We ran GW (G0W0@r2SCAN) on Sb substituting for Bi in RhBiS in P213 (1 in 8) and found that its calculated widest gap near the Fermi level is 1.036 eV and its calculated gap between filled and empty levels is 1.036 eV.

When Se replacing Br (4-fold site) in ordered Cs0.4Li0.6Br in C2/m (1 in 15) is calculated with CAM-B3LYP (remark: doubtful), the calculated widest gap near the Fermi level is 5.071 eV.